Computed values

Ge6SnTe8 [R-3] | r2SCAN+rVV10 | unit-cell parameter a 9.749 angstrom | lattice parameter c 16.89 angstrom | density 5.646 g/cm^3 | avg. NN distance rNN 2.734 angstrom | average layer spacing d_avg 5.630 angstrom
At2Br5Cl [Cm] | rVV10 | density 5.138 g/cm^3 | avg. NN distance rNN 2.731 angstrom | unit-cell parameter a 9.435 angstrom | cell length b 6.928 angstrom | lattice parameter c 8.456 angstrom | β (conventional cell) 91.09 deg
Hf2MoPtSi2 [Pmn21], (100) surface, 11.1 Å film | DFT-PBEsol | specific surface energy 2.56 J m⁻²
Cd₂STe [I-42d, no. 122] | PET-OMat-S+D3(BJ) (machine-learned potential) | ΔEf -0.50 eV atom⁻¹
Pb₂Sn₂SeTe₃ [C2/m, no. 12], (010) face, film 6.7 angstroms in thickness | DFT (r2SCAN) | specific surface energy 0.46 J m⁻²
Pd8SbTe2, (100) film, about 7 Å thick (on the ordered crystal's own axes), with S for the outermost Te | DFT-PBEsol | electron work function 4.86 eV
Be₂HgZnSeTe₃ [Pmm2, no. 25] | PBEsol+D3(BJ) (remark: doubtful: it includes the strain energy of another functional's geometry) | mixing energy relative to Hg₃ZnSeTe₃ and Be₃ZnSeTe₃ in the Pmm2 structure 20.76 meV atom⁻¹
Mg₂Cd₄SSe₅ [Pm, no. 6], neutral selenium vacancy defect (site 5 of 5), 48 atoms/cell | TASK | calculated widest DOS gap near the Fermi level EF 2.512 eV | calculated energy of the lowest unoccupied state relative to the highest occupied state 2.512 eV
Cr5B2P [Fmmm], Sb substituting for Cr (9-fold site), 1 in 20 | DFT-PBEsol | substitutional energy 4.91 eV
YSc₃In₂N₆ [C2, no. 5], neutral scandium vacancy defect (site 3 of 3), 36 atoms/cell | mBEEF | total spin moment per cell 3 μ_B | largest single-site spin moment (m_max) 0.372 μ_B
ScRh₂Sn [P4/mmm, no. 123] | hybrid DFT (HSE06) | average DOS within approximately ±0.4 eV of the Fermi level 0.445 states/eV per atom | G_VRH 60.64 GPa | VRH Young's modulus 162.7 GPa | elastic stiffness constant C11 232.9 GPa | elastic stiffness constant C12 140.0 GPa | elastic stiffness constant C13 142.1 GPa
Cd₃Zn₂SeS₄ [Cm, no. 8] | Stillinger-Weber (force field) | volume per atom 23.1 A^3/atom
GaAl2PSb2 [Imm2], (100) surface, 10.5 Å film | DFT-PBEsol | specific surface energy 0.63 J m⁻²
Cu₂InGaSe₂Te₂ [C2, no. 5] | HISS+SOC | calculated lowest direct band-gap energy E_dir 1.194 eV
MgSc₂SnN₄ [Pmm2, no. 25], neutral tin vacancy defect, 32 atoms/cell | DFT (r2SCAN) | mean outward relaxation of the nearest neighbours around the defect 0.199 angstrom | max. displacement of host atoms 0.299 angstrom
YInSe3 [P21/m], (010) surface, 4.1 Å film | HSE12 | calculated lowest direct band-gap energy E_dir 2.942 eV
TiCoSn [P6₃/mmc, no. 194] | MACE-MPA-0 (machine-learned potential) | elastic stiffness constant C44 41.20 GPa | Poisson's ratio νH in the Hill approximation 0.396 | longitudinal acoustic velocity (polycrystalline average) 4.948 km/s | vt (polycrystal) 2.057 km/s | Debye temperature from elastic wave velocities 276.5 K
Zr₂Sn [P6₃/mmc, no. 194], (11-20) face, film 10.0 angstroms in thickness | MS-B86bl (remark: doubtful) | average DOS within approximately ±0.2 eV of the Fermi level 0.725 states/eV per atom
LaGa₃ [P6₃/mmc, no. 194], neutral lanthanum antisite on the gallium site, supercell size: 24 atoms, chemical potential limit: Ga-rich | DFT-PBEsol | ΔEf 4.00 eV
VRh₂ [Pnma, no. 62] | hybrid DFT (HSE06) | calculated band gap 0.00 eV
BiSb₂GaTe₆ [P1, no. 1] | hybrid DFT (HSE06) | calculated band gap 0.61 eV
ZrTe₂S [P2₁/m, no. 11] | r2SCAN+D3(BJ) | ⟨dNN⟩ for S 2.598 angstrom | ⟨dNN⟩ for Te 2.827 angstrom
Mg2Pd3Zn4 [C2/m], (010) surface, 7.8 Å film | hybrid DFT (HSE06) | average DOS within approximately ±0.2 eV of the Fermi level 0.231 states/eV per atom
In₂Ga₃Al₃P₈ [Pm, no. 6], silicon substituting for aluminum (site 2 of 3), sublattice concentration 1/6 | DFT (r2SCAN) | substitutional energy 2.15 eV
Cs2KMoBr6 [Fm-3m] | hybrid DFT (HSE06) | volume per atom 38.0 A^3/atom
Rb₃NiF₇ [P4/mbm, no. 127], neutral rubidium interstitial, 44 atoms/cell | HSE12s (remark: doubtful) | calculated widest DOS gap near the Fermi level EF 1.253 eV
Nb2Ru [Fmmm] | DFT (r2SCAN) | bulk modulus B 227 GPa
LaAlNb2O8 [P2] | HSE06+BSE (remark: doubtful) | binding energy of the first direct exciton 0.890 eV | lowest optically allowed excitonic transition energy 4.322 eV | index of refraction at 589 nm (excitons included) 2.272
VW3O8 [Immm] | r2SCAN-L | average DOS within approximately ±0.4 eV of the Fermi level 0.359 states/eV per atom | spin polarization P close to the Fermi level -12.09 % | largest single-site spin moment (m_max) 1.655 μ_B
SrRuSi₂, (010)-oriented film, thickness: approx. 8 Å, indexing: ordered cell, substitution: Fe for outermost Ru | DFT (r2SCAN) (remark: doubtful) | electron work function 3.27 eV
Sr2NF [Fd-3m], (001) surface, 13.2 Å film | DFT-PBEsol | CBM depth below vacuum 1.52 eV
Pt7Cu4 [P-1], neutral Pt vacancy (site 2 of 4), 33-atom cell, Cu-rich | hybrid DFT (HSE06) (remark: doubtful: it includes the strain energy of another functional's geometry) | ΔEf 1.08 eV